Computed values

formula; symmetry; theory; remark; magnetic moment per atom [Bohr magnetons per atom]
Ba7Cu3Nb4O21; R3; r2SCAN; the magnetic order is undecided; 0.03
HfFeSi3; P6_3/mmc; r2SCAN; -; 0.00
Si3As2S3; P4_2/mnm; r²SCAN+rVV10; -; 0.00
Sn2GeO6; P21212; r²SCAN+rVV10; -; 0.00
Li4SrIn4Ge4; P-3m1; r2SCAN; -; 0.00
Ti3W; P2_1/m; r2SCAN; -; 0.00
Sc3O4; C2/c; r2SCAN; -; 0.00
Ca2Ti5O12; P-1; r2SCAN; -; 0.00
Ga2Sn2O5; P2/c; r²SCAN+rVV10; -; 0.00
Sr2Y2Se5; Cmcm; r2SCAN; -; 0.00
Hf2Sb; I4/mmm; r2SCAN; -; 0.00
Li2Cu2O3; I4/mmm; r2SCAN; -; 0.00